First-principles data

formula; symmetry; method; polycrystalline longitudinal sound velocity [km s⁻¹]; transverse sound velocity vt of the polycrystalline aggregate [km s⁻¹]; θD from elastic constants [K]
Ca2AgZn2; Immm; PBEsol; 4.037; 2.159; 255.1
Sr2CdH6; Fm-3m; PET-OMAD-S (machine-learned potential); 4.090; 2.396; 341.4
Fe6Co4MnNi; C2/m; PBEsol; 6.172; 3.251; 486.2
K2SnWO6; Fm-3m; PET-MAD-S 1.6 (machine-learned potential); 7.159; 4.214; 596.5
CuAgAl2Se4; I-4; PBEsol; 4.457; 2.163; 255.7
Ta3W2Mo; Cmmm; PBEsol; 4.787; 2.407; 315.9
SrCu2; Fd-3m; PET-MAD-S 1.6 (machine-learned potential); 3.491; 1.603; 201.3
Rb2K2Ag2AsP; Pm; N12; 2.923; 1.596; 170.0
pyrite-type SnN2; -; PET-OMAD-S (machine-learned potential); 7.236; 4.427; 655.8
Co4SbAs3S4; P1; PBEsol; 6.625; 4.016; 543.1
In3YSb2Te6; Cm; PBEsol; 2.939; 1.592; 166.3
Cd2MgZnS2Se2; Pm; PBEsol; 4.240; 2.002; 231.3
ordered InSb0.75P0.25; P-43m; PBEsol; 3.696; 1.958; 204.9
Ag2Ga2SeSTe2; C2; PBEsol; 3.301; 1.720; 193.9
BaSrN2Cl; P-1; PBEsol; 4.030; 2.172; 262.2
ordered InSb0.5P0.5; Cm; PET-MAD-S 1.6 (machine-learned potential); 4.005; 2.148; 229.7
Gd2Mn2Si5Ge; Amm2; PBEsol; 5.420; 2.915; 382.3
HfNbAl4; F-43m; PET-MAD-S 1.6 (machine-learned potential); 6.445; 3.977; 515.4
Ir4As4Te3Se; R3; PBEsol; 5.123; 2.963; 366.5
GaAl2P2N; Imm2; LDA; 7.551; 4.126; 538.3
ordered InBr0.75Cl0.25; Cm; PBEsol; 2.545; 1.333; 143.4
MnFePdGa; F-43m; MACE-MPA-0 (machine-learned potential); 4.903; 2.455; 343.3
Mg2CdZnSe4; Cm; PBEsol; 4.112; 1.954; 221.9
MgY3S; Pm-3m; MACE-MPA-0 (machine-learned potential); 5.144; 2.809; 305.9